Simulation summary

DFT (r2SCAN) run on trigonal tungsten carbide W2C (P-31m, no. 162), point defect Mo(W) finished: net Bader charge of molybdenum = 0.84 e, local magnetic moment on Mo = 0.0 μ_B, Ω_rel = 0.0 Å^3, shortest molybdenum-carbon distance = 2.10 Å
r²SCAN on r²SCAN+rVV10 geometries run on monoclinic HfO2(-111) fluorinated to 18.3 F atoms/nm², Mo atom (bonded to 2 O and 2 Cl, and to F of the surface) of intact adsorbed MoO2Cl2, coverage 0.76 per nm² (remark: the surface is metastable, as it has a lower form; a bond of the surface opens; less sure, as electrons probably drifted into a level that the hole pulls down) finished: Bader atomic charge q(Mo) in the core-hole final state, hole charge counted = 2.21 e, Bader electrons gained by the adsorbate upon core-hole creation (overestimates the charge transfer) = 0.19
r²SCAN on r²SCAN+rVV10 geometries run on Mo(110) with half a monolayer of O adsorbed at three-fold hollows in a (2×1) pattern, surface Mo atom (bonded to O and 10 Mo, and to O of the adsorbate; 1.1 Å below the adsorbate-free surface's top heavy atom) beside intact adsorbed tBuCOOH, coverage 0.89 per nm² finished: Bader effective charge of molybdenum in the ground state = 0.52 e, Bader atomic charge q(Mo) in the core-hole final state, hole charge counted = 0.09 e
r²SCAN on r²SCAN+rVV10 geometries run on clean bixbyite In2O3(111) surface, Mo atom (in ClMoO2; bonded to 2 O and Cl, and to O of the surface) of reacted MoO2Cl2 (split into ClMoO2 (on In and O) and Cl (on In)), coverage 0.56 per nm² (remark: other products may be lower; less sure, as electrons probably drifted into a level that the hole pulls down) finished: Bader atomic charge q(Mo) in the core-hole final state, hole charge counted = 2.26 e, Bader electrons gained by the adsorbate upon core-hole creation (overestimates the charge transfer) = 0.60
r²SCAN on r²SCAN+rVV10 geometries run on α-cristobalite SiO2(101) slab with single (Q3) silanols at a coverage of 4.9 nm⁻², Mo atom (in Cl3HMoS; bonded to 3 Cl and S, and to O of the surface) of the adsorbed product of the step O-MoCl4* + H2S → O-MoCl3(SH)* + HCl (earlier: MoCl5 binds at O-H and loses Cl as HCl), coverage 0.61 per nm² (remark: the product may have lower forms; less sure, as electrons probably drifted into a level that the hole pulls down) finished: Bader atomic charge q(Mo) in the core-hole final state, hole charge counted = 1.74 e, μ_spin(Mo) with the core hole = 0.75 μ_B, Bader electrons gained by the adsorbate upon core-hole creation (overestimates the charge transfer) = 0.34
DFT (r2SCAN) run on cubic Cu (Fm-3m, no. 225), point defect Mo(Cu) finished: net Bader charge of molybdenum = 0.59 e, local magnetic moment on Mo = 0.0 μ_B, Ω_rel = 5.7 Å^3, shortest molybdenum-copper distance = 2.57 Å
r²SCAN on r²SCAN+rVV10 geometries run on bare Si(100), with buckled dimers (p(2×2)), Mo atom (in C5MoO5; bonded to 5 C, and to Si of the surface) of reacted Mo(CO)6 (split into C5MoO5 (on Si) and CO (on Si)), coverage 0.85 per nm² (remark: other products may be lower) finished: Bader effective charge of molybdenum in the ground state = 1.28 e, Bader atomic charge q(Mo) in the core-hole final state, hole charge counted = 0.93 e, Bader electrons gained by the adsorbate upon core-hole creation (overestimates the charge transfer) = 0.40
DFT (r2SCAN) run on added molybdenum atom in borosilicate glass with B:Si = 4:15, charge +1, mean over cells (remark: the glass is a bond-switching model) finished: Bader atomic charge of Mo at the TS of the hop = 0.92 e, transition-state total magnetic moment for migration = 5 μ_B, dNN(Mo) at the migration transition state = 2.33 Å, E_strain(TS) of the amorphous host, migration = 0.40 eV
r²SCAN+rVV10 run on Mo adatom on a free-standing 1H-MoSe2 monolayer containing a single top-layer Se vacancy, where it lands from above finished: QB(Mo) = 0.49 e, Hirshfeld atomic spin moment, Mo = 1.94 μ_B, total spin magnetic moment = 2 μ_B, shortest Mo–Mo interatomic distance = 2.53 Å
DFT (r2SCAN) run on cubic zirconium nitride ZrN (Fm-3m, no. 225), point defect Mo(Zr) finished: net Bader charge of molybdenum = 1.12 e, local magnetic moment on Mo = 0.0 μ_B, Ω_rel = -3.8 Å^3, shortest molybdenum-nitrogen distance = 2.32 Å
r²SCAN on r²SCAN+rVV10 geometries run on hydroxylated rutile SnO2(110), with 4.7 terminal OH and 4.7 bridging OH per nm², Mo atom (in ClMoO2; bonded to 2 O and Cl, and to O of the surface) of the adsorbed product of the step O-H* + MoO2Cl2 → O-MoO2Cl* + HCl, coverage 0.78 per nm² (remark: the product may have lower forms; less sure, as electrons probably drifted into a level that the hole pulls down) finished: Bader atomic charge q(Mo) in the core-hole final state, hole charge counted = 2.31 e, Bader electrons gained by the adsorbate upon core-hole creation (overestimates the charge transfer) = 0.43
DFT (r2SCAN) run on tetragonal titanium tantalum nitride TiTaN2 (I4_1/amd, no. 141), point defect Mo(i), an ordered alloy finished: net Bader charge of molybdenum = 0.38 e, local magnetic moment on Mo = 0.0 μ_B, Ω_rel = 24.7 Å^3, shortest molybdenum-nitrogen distance = 2.01 Å, shortest molybdenum-titanium distance = 2.21 Å, shortest molybdenum-tantalum distance = 2.54 Å